{"compound": "CoCu2", "space_group": "Cmcm", "method": "r2SCAN", "stiffness coefficient c44 [GPa]": 41.6, "stiffness coefficient c55 [GPa]": 64.3, "stiffness coefficient c66 [GPa]": 51.3}
{"compound": "tetragonal intermetallic BaPd4Ag8", "space_group": "I4/mmm", "method": "r2SCAN", "shear modulus of elasticity [GPa]": 29.7, "modulus of elasticity in tension [GPa]": 80.9, "Poisson ratio (ν)": 0.36, "ρ_calc [g/cm³]": 9.73, "bulk modulus B [GPa]": 95.7, "elastic anisotropy index Aᵁ": 1.2}
{"compound": "rhombohedral intermetallic Pd3Au2Sn2", "space_group": "R-3m", "method": "r2SCAN", "Pd–Sn nearest-neighbor distance [angstrom]": 2.62, "Pd–Au nearest-neighbor distance [angstrom]": 2.83}
{"compound": "monoclinic Mn(HSO4)2·H2O", "space_group": "P21/c", "method": "r²SCAN+U+rVV10", "average volume of manganese atoms by Bader partitioning [Å^3]": 9.9, "average volume of hydrogen atoms by Bader partitioning [Å^3]": 1.6, "average volume of sulfur atoms by Bader partitioning [Å^3]": 3.6, "average volume of oxygen atoms by Bader partitioning [Å^3]": 15.3}
{"compound": "BaCaPtAl", "space_group": "R3m", "method": "r²SCAN+rVV10", "interband ε_2 at 0.5 eV": 59, "interband ε_2 at 0.75 eV": 43, "interband ε_2 at 1 eV": 23, "interband ε_2 at 1.25 eV": 21, "interband ε_2 at 1.5 eV": 16, "interband ε_2 at 2 eV": 8.2}
{"compound": "orthorhombic intermetallic BaAuInGa2", "space_group": "Imm2", "method": "r2SCAN", "g(E_F) [per eV per atom]": 0.39}
{"compound": "monoclinic intermetallic Ba2Ga2Sn3", "space_group": "C2/m", "method": "r2SCAN", "bare conduction-electron plasma energy E_p [eV]": 2.56, "lowest of the three principal unscreened plasma energies [eV]": 1.59, "lowest plasmon energy [eV]": 11.07, "percentage of solar radiation absorbed by an opaque slab [%]": 47, "light transmittance τ_v of a 10 nm layer [%]": 18, "bandwidth of hyperbolic dispersion [eV]": 0.00}
{"compound": "C28H14I2N4S12", "space_group": "P-1", "method": "r²SCAN+rVV10", "Fermi-level DOS projected onto C 2p orbitals (per eV per C atom)": 0.13, "Fermi-level DOS projected onto H 1s orbitals (per eV per H atom)": 0.001, "Fermi-level DOS projected onto N 2p orbitals (per eV per N atom)": 0.25, "Fermi-level DOS projected onto S 3p orbitals (per eV per S atom)": 0.21, "Fermi-level DOS projected onto I 5p orbitals (per eV per I atom)": 0.030}
{"compound": "monoclinic copper manganese gallium sulfide CuMnGaS3", "space_group": "Cm", "method": "r2SCAN", "shear modulus of elasticity [GPa]": 28.0, "modulus of elasticity in tension [GPa]": 74.7, "Poisson ratio (ν)": 0.33, "ρ_calc [g/cm³]": 4.03, "bulk modulus B [GPa]": 75.1, "elastic anisotropy index Aᵁ": 0.89}
{"compound": "elpasolite Cs2AgBiCl6", "method": "r²SCAN+rVV10 shifted to the HSE06 gap", "refractive index extrapolated to infinite wavelength": 1.98, "electronic part of the relative permittivity (ε_el)": 3.91, "RI at 589 nm": 2.07, "Abbe no.": 14, "photon energy hν at the 1 per micron onset of direct absorption [eV]": 3.83, "calculated absorption threshold measured from the band-gap energy [eV]": 1.08}
{"compound": "orthorhombic strontium yttrium gold telluride SrYAuTe3", "space_group": "Cmcm", "method": "r²SCAN+rVV10", "ΔE_hull [meV/atom]": 13, "E_coh [eV/atom]": 4.32, "ρ_calc [g/cm³]": 6.94, "formation enthalpy with spin-orbit coupling [eV/atom]": -1.374}
{"compound": "tetragonal lanthanum chromium nitride La3CrN5", "space_group": "I4/mcm", "method": "r2SCAN", "energy separation ΔE to the next valence band [eV]": 0.00}